First-principles data

PBEsol predicts that cubic HfNbZn$_{2}$ in Fm$\bar{3}$m (remark: without LO-TO splitting) has a highest Γ-point phonon frequency of 195 cm⁻¹. LDA gives trigonal Mg$_{2}$ZrN$_{2}$ in P$\bar{3}$m1 (-3% [0001] uniaxial strain) a DOS near E$_{F}$ (about ±0.2 eV) of 0.243 states/eV per atom. PBEsol predicts that trigonal KScS$_{2}$ in P$\bar{3}$m1 has a lowest ω$_{opt}$(Γ) (< 0 if imaginary) of 97.97 cm⁻¹, a mean high-frequency relative permittivity of 5.773, a long-wavelength index of refraction (isotropic average) of 2.403 and a birefringence (n$_{e}$ − n$_{o}$) of -0.423. MS0 predicts that monoclinic Mg$_{2}$Sn$_{2}$Se$_{3}$Te in Cm (remark: doubtful: it includes the strain energy of another functional's geometry) has an E$_{f}$ of -0.71 eV atom⁻¹. r2SCAN+SOC gives IrRu in C2/m (remark: doubtful: it includes the strain energy of another functional's geometry) a ΔE$_{mix}$ vs. P63/mmc Ru and P63/mmc Ir of -87.05 meV per atom. LDA gives GaAlTeS in P3m1 (remark: doubtful) a m$_{e}$* of 0.45 m₀. r2SCAN gives Ag2BiGaS4 in I-4 (on the lattice of Ag2BiGaSe4) (remark: without LO-TO splitting) a highest Γ-point phonon frequency of 287 cm⁻¹. SevenNet-0 (machine-learned potential) gives fluorite-type PtGa$_{2}$ in Fm$\bar{3}$m (+2% [001] uniaxial strain) a lowest ω$_{opt}$(Γ) (< 0 if imaginary) of 132.4 cm⁻¹. HISS gives K3RbLi2Bi2 in Pm a polycrystalline longitudinal sound velocity of 2.643 km/s, a v$_{t}$ (polycrystal) of 1.505 km/s and an elastic Debye temperature θ$_{D}$ of 147.4 K. r2SCAN-L gives tetragonal RuNiGe$_{2}$ in P4/mmm a cell volume per atom of 13.4 Å^3/atom. LDA gives trigonal Zr$_{2}$WMo$_{3}$N$_{6}$ in P312 a cell volume per atom of 10.4 Å^3/atom. HSE06 predicts that monoclinic GaAlB$_{2}$N$_{4}$ in Pm (+1.5% equibiaxial strain in (010)) has a cell volume per atom of 8.3 Å^3/atom. r2SCAN gives orthorhombic ordered Al$_{0.625}$In$_{0.375}$ in Amm2 (remark: doubtful: it relaxed to a cell whose proportions differ from the given one's by over 8%) an E$_{f}$ of 0.20 eV atom⁻¹. r2SCAN+D3(BJ) gives monoclinic Li$_{5}$InO$_{4}$ in C2/m a m$_{e}$* of 0.56 m₀. PBEsol predicts that tetragonal TiRuAl$_{6}$ in P4/mmm has a bulk modulus B$_{0}$ of 130 GPa. r2SCAN-L predicts that orthorhombic CsRbPb$_{2}$Br$_{6}$ in Pmn2$_{1}$ (remark: doubtful: it includes the strain energy of another functional's geometry) has an energy of mixing ΔE$_{mix}$ (reference states: CsPbBr$_{3}$ and RbPbBr$_{3}$, both in space group Pnma) of 0.218 meV per atom.